Computed values

With DD-r2SCAN, we obtain for a defect pair of W on the Hf site and a missing O atom in m-HfO₂ (on a 3-coordinated O (⟨O–Hf⟩ = 2.08 Å), M = 2 μB (q = +2) and 1 μB (q = +1), metastable structure at q = +2, +1) an ε(2+/+) − E_v of 3.85 eV and an E_c − ε(2+/+) of 2.73 eV. With RPBE ΔSCF on r2SCAN+rVV10 geometries, we obtain for a surface Ru atom (bonded to 9 Ru, and to C and Ru of the adsorbate; level with the adsorbate-free surface's top heavy atom) beside reacted Ru(EtCp)2 (rearranged) on clean (0001) surface of ruthenium (adsorbed at an areal density of 0.99/nm²) (remark: its lab check passed, but had no case like this; other products may be lower) an E_B(Ru 3d5/2) (E_F = 0, calibrated to one experimental line) of 279.79 eV and a ruthenium 3d5/2 core-electron binding energy shift (ΔCEBE) from the same level in the substrate of -0.21 eV. Calculations on Ca/Si co-substituted wurtzite Al₀.₇₅Sc₀.₂₅N with cation-site fractions of 2.08% Ca and 2.08% Si (zero stress, single Al₃₄Sc₁₂SiCaN₄₈ SQS, homogeneous polarization switching via the nonpolar h-BN-like phase) with LDA (remark: not checked against measurements) yield a barrier height for polarization switching of 91.4 meV per formula unit, a ΔE between final and initial polarization states, E_final − E_initial, with dopants kept on their original sites of 11.1 meV per formula unit and a P_s along c (ΔP/2) of 117.1 μC cm⁻². With PBEsol, we obtain for the band of the Si-H stretch of SiH bonded to two Cl and Si (one mode per cell) at the reacting site after the step SiH2Cl2(g) → SiHCl2* + H* (at the two atoms of one dimer (bare Si and bare Si)) on clean Si0.5Ge0.5(001)-2×1 (2.5 nm² cell) (remark: not checked against measurements; the product may have lower forms) an IR intensity per cell from the dynamic dipole normal to the surface of 1.1 km/mol. With DD-PBE0 on HSE06 geometries, we obtain for a defect pair of C on the N site and Zn on the Al site in w-AlN (charge -1, spin 1/2, about C3v symmetry, nucleus: N with 3 Al at 1.85 to 1.86 Å and 1 Zn at 2.00 Å, 3.3 Å from the atom with the most spin, mean of 3 alike) a ¹⁴N isotropic hyperfine coupling constant of 4.67 MHz, a ¹⁴N dipolar HFCC A_dip (A∥ = A_iso + 2A_dip) of 2.31 MHz, a ¹⁴N quadrupole coupling constant e²qQ/h of 0.60 MHz and a net spin within the atom's Voronoi cell of 0.042 electrons. Calculations on a regular As-As bond with added F (charge -1; 0.2 Å into the In0.5Ga0.5As from the interface; nearest its centre are F at 2.2 Å, Ga at 3.1 Å and Al at 3.3 Å) in a stack of Al₂O₃ on In₀.₅Ga₀.₅As(001) (As-term.) with PBEsol on HSE06 geometries (remark: atoms' shifts narrowly missed their lab check; one small model of the interface; the alloy is an ordered stand-in; the passivant doesn't stay bonded at the defect) yield an initial-state In 3d XPS shift produced by the defect at a single atomic site 6.7 Å from its center of -0.04 eV and an initial-state O 1s XPS shift produced by the defect at a single atomic site 6.8 Å from its center of -0.02 eV. With r2SCAN-D4//ωB97X-D3(BJ), we obtain for the homogeneous gas reaction in which WO(CH₃)Cl₃ and Al(CH₃)₃ swap ligands to yield WO(CH₃)₂Cl₂ and Al(CH₃)₂Cl (remark: not checked against measurements) a molar reaction enthalpy Δ_rH at T = 298 K of -52.2 kJ mol⁻¹. Calculations on ZrHI₃ on the Al-terminated (110) surface of D0₂₃ ZrAl₃ with rev-vdW-DF2 (remark: this method missed its lab check) yield a formation energy E_f with respect to solid zirconium and gaseous HI and H₂ of -6.54 eV. Calculations on the gas-phase protolysis Si(CH3)2(N(CH3)2)(OH) + H2O → Si(CH3)(N(CH3)2)(OH)2 + CH4 with ωB97M-V//ωB97X-D3(BJ) (remark: this method missed its lab check on activation energies) yield a ΔH‡ (298 K, singlet path, vs. separated reactants) of 170.1 kJ mol⁻¹. With rev-vdW-DF2, we obtain for the band of the antisymmetric Hf-O stretch of OH bonded to Hf (mixed with the bend of OH bonded to Hf; the higher in wavenumber of 2 such; one mode per cell) at the reacting site before the step O-H* + O-Hf(OH)3* → (O)2Hf(OH)2* + H2O (earlier: HfCl4 binds at O-H and loses Cl as HCl, then H2O replaces the grafted group's Cl with OH, releasing HCl (three times)) on (0001)-oriented α-Al₂O₃ with a hydroxylated surface (15.3 bridging OH sites/nm²) (supercell cross-section 1.4 nm²) (remark: such values missed their lab check in r2SCAN+rVV10) a harmonic frequency of 578 cm⁻¹. With HSE06 on r2SCAN geometries, we obtain for an O atom (bonded to 3 In and 1 Zn; 3.05 Å from the defect) at interstitial H (charge -1; as a hydroxyl; nearest metals In at 2.4 Å, In at 2.5 Å, In at 2.6 Å, Zn at 2.6 Å and In at 2.9 Å) in a-InZnO (In:Zn = 2:1) (remark: such values missed their lab check; a learned potential made the glass; the structure isn't a minimum in HSE06; it may ionize in a larger cell; metals trap two of the electrons, and in HSE06 such forms are almost never as stable as charge +1; includes a lasting rearrangement of the glass) an oxygen-17 quadrupolar coupling C_Q of 2.85 MHz. Calculations on the gas-phase dissociative ionization e⁻ + GeH(NMe2)2 → GeH(NMe2) + NMe2⁺ (rearranged) + 2 e⁻ with r2SCAN-D4//ωB97X-D3(BJ) (remark: not checked against measurements) yield an E_th (thermochemical, 0 K) of 7.25 eV. With r2SCAN, we obtain for Cu substituting for Ga at the As core of the Lomer edge dislocation in GaAs (F4̄3m, no. 216) (Burgers vector 1/2⟨110⟩, line along ⟨110⟩, glide plane (001), core structure: 5/7 ring, one defect per 16.0 Å of line) (remark: not checked against measurements; the crystal between the cell's cores is strongly sheared) a charge transition level ε(+1/0) in the bulk, relative to the VBM of 0.01 eV, a charge transition level ε(0/-1) in the bulk, relative to the VBM of 0.12 eV and a charge transition level ε(-1/-2) in the bulk, relative to the VBM of 0.40 eV. With rev-vdW-DF2, we obtain for the band of the antisymmetric N-H stretch of NH2 bonded to two Mo (2 modes per cell) at the reacting site after the step N2H4 → NH2* + NH2* (N2H4 dissociates at its N-N bond) on clean (110) surface of molybdenum (supercell cross-section 1.1 nm²) (remark: the product may have lower forms) a mean bond distance of the stretching bonds of 1.026 Å. Calculations on Al on C's site in 3C-SiC (F-43m) (charge +3, 2 unpaired electrons, Al relaxed off the site, like an interstitial beside a vacancy) with r2SCAN + T-matrix (remark: not checked against measurements; the defect's scattering is probably a little low; a charged defect's resonance can depend on the cell's size; leaves out scattering by the defect's spin or reorientation) yield a ν_res, lowest resonant scattering frequency of phonons, sharp or broad, from phase shifts of 5.0 THz. With r2SCAN, we obtain for H interstitial in an amorphous In-Si mixed oxide (In:Si = 5:1 by moles of metal) (charge state -1, H forms a hydroxyl on an O with three In neighbours (2.17, 2.19, 2.28 Å), nearest other O 1.6 Å from H) (remark: a learned potential made the glass; this method's wavenumbers just missed their lab check) a harmonic wavenumber of the O–H stretching mode of 2844 cm⁻¹, a d(O–H) of 1.010 Å and a net Bader charge of H of 0.62 e. Calculations on Hf(NMe2)4 adsorbed on GaN(10-10), with one OH on each top Ga and one H on each top N (coverage 1.01 per nm², reacted: split into HfC6H18N3 (on O) and C2H7N (with H from the surface, unbound), 1 Hf-N bond opened) with RPBE-D3//r2SCAN+rVV10 (remark: not checked against measurements; other products may be lower) yield a ΔE_ads, reactive, from the gas phase (exothermic < 0) of -2.00 eV. Calculations on Pb on Ga's site in beta-Ga2O3 (C2/m) (octahedral Ga site, charge +1, no free-carrier scattering, averaged over directions) with r2SCAN + T-matrix and Boltzmann transport (remark: this method missed its lab check on dopants that give free carriers; the defect's scattering is probably a little low) yield a concentration of defects at which the phonon thermal conductivity at 300 K falls by 10% of 2.4e+19 cm⁻³ and a concentration of defects at which the phonon thermal conductivity at 300 K falls by 50% of 5.1e+20 cm⁻³. With PBEsol + non-self-consistent spin-orbit coupling on rescaled r2SCAN geometries, we obtain for a suspended (001)-oriented film, 0.61 nm in thickness, of PdSi (Pnma, no. 62) (slab of 8 atomic planes cleaved to leave Si 0.73 Å above the underlying Pd plane on each face, conduction along [010] at 300 K) (remark: not checked against measurements) a ballistic electrical conductance per unit transverse length of 5.72 G₀/nm, an area-specific ballistic conductance G_bal/A of 0.726 ×10¹⁵ S/m², a ballistic G/A as a fraction of the bulk value of 1.47 and a conductivity relative to bulk at the same constant relaxation time of 1.30. With r2SCAN, we obtain for an In atom (with a share of the trapped electrons; neighbours O at 2.16, 2.16, 2.26 and 2.54 Å; nearest metal Ga at 2.67 Å; 1.78 Å from the defect) at an O vacancy holding one H (charge -1; as H on metal; the missing O was bonded to 1 In and 2 Ga; nearest metals In at 1.8 Å, Ga at 1.8 Å, Ga at 2.4 Å, Zn at 2.8 Å and In at 2.9 Å) in amorphous InGaZnO_x (In/Ga/Zn molar ratio 2/3/1) (remark: such values missed their lab check, which had only other elements; a learned potential made the glass; metals trap two of the electrons, and in HSE06 such forms are almost never as stable as charge +1) a ¹¹⁵In NMR quadrupolar coupling parameter C_Q of -392 MHz and an electric-field-gradient (EFG) asymmetry η of 0.36. With RPBE on rescaled rev-vdW-DF2 geometries, we obtain for S in place of one Ti atom 4.5 Å below the Si-terminated C49-TiSi2(021) surface (axes a < c < b, S relaxes off the site) (remark: the same calculation in rev-vdW-DF2 missed its lab check on pure metals; the real surface would probably be partly covered by its own adatoms; metastable, as a structure with a displaced host atom lies lower) a substitution energy ΔE_sub (S reservoir: H₂S gas minus H₂, Ti reservoir: solid Ti) of 4.23 eV. With r2SCAN, we obtain for an O atom (bonded to 3 In; 3.51 Å from the defect) at an O vacancy holding one H (charge -1; as H on metal; the missing O was bonded to 3 In and 1 Zn; nearest metals In at 2.0 Å, In at 2.0 Å, Zn at 2.3 Å, In at 2.7 Å and Zn at 3.2 Å) in amorphous In-Ga-Zn oxide (In:Ga:Zn = 4:2:3) (remark: not checked against measurements; a learned potential made the glass; it may ionize in a larger cell; metals trap two of the electrons, and in HSE06 such forms are almost never as stable as charge +1; without the cell's charged background, about 0.2 eV higher per unit of positive charge; with the core hole its sign may differ) an initial-state O 1s binding energy relative to the average for oxygen in the defect-free film of -0.49 eV and an O 1s binding energy shift in the initial-state approximation, relative to the same atom without the defect of -0.04 eV. With r2SCAN molecular dynamics, we obtain for the recoil ejection of Mo from the surface of bare β-Mo2N(001) (Mo knocked outward at 0° to the surface normal, starting 0.43 Å below the highest atom, 2 Mo-N bonds to the substrate, 1.44 nm² supercell at 0 K) (remark: not checked against measurements) a threshold recoil energy of 7.63 eV and a threshold recoil energy normalized to the frozen-atom removal energy of 1.01. Calculations on the recoil ejection of F from the surface of clean Ge(100)-p(2×2) buckled-dimer surface after addition of 3.1 HF per nm² (outermost F coordinated to 1 Ge of the surface, kicked straight out along the normal, lateral cell area 1.28 nm², 0 K) with r2SCAN (remark: on a coarse k-mesh that may miss the band edges) yield a theoretical energy gap of the slab prior to the recoil event of 1.42 eV.